{"compound": "ZnSiBi₂(100)", "space_group": "I-42d", "method": "r2SCAN+rVV10", "workfunction [eV]": 4.4}
{"compound": "AgSn₄Se₅(001)", "space_group": "I4/m", "method": "r2SCAN+rVV10", "workfunction [eV]": 4.5}
{"compound": "Sr₂Cu₂In(112)", "space_group": "Immm", "method": "DFT (PBEsol)", "workfunction [eV]": 3.0}
{"compound": "Hf₃AlN(011)", "space_group": "Cmcm", "method": "r2SCAN meta-GGA", "workfunction [eV]": 3.8}
{"compound": "Y₄As₃(0001)", "space_group": "R-3m", "method": "r2SCAN+rVV10", "workfunction [eV]": 4.0}
{"compound": "Nb2Mn3Al", "space_group": "P63/mmc", "system": "(11-20) surface", "method": "r2SCAN meta-GGA", "workfunction [eV]": 3.9}
{"compound": "Sn₄S₅(211)", "space_group": "I4/m", "method": "r2SCAN+rVV10", "workfunction [eV]": 4.3}
{"compound": "CeCu₂Zn₃(11-20)", "space_group": "P6/mmm", "method": "r2SCAN meta-GGA", "workfunction [eV]": 3.8}
{"compound": "PrGeSi(103)", "space_group": "Imma", "method": "r2SCAN meta-GGA", "workfunction [eV]": 4.2}
{"compound": "NdAg₂Si₂(112)", "space_group": "I4/mmm", "method": "r2SCAN meta-GGA", "workfunction [eV]": 4.2}
{"compound": "Ti₅ON₄(001)", "space_group": "Immm", "method": "r2SCAN meta-GGA", "workfunction [eV]": 2.2}
{"compound": "TaGe(210)", "space_group": "P2₁3", "method": "r2SCAN meta-GGA", "workfunction [eV]": 4.6}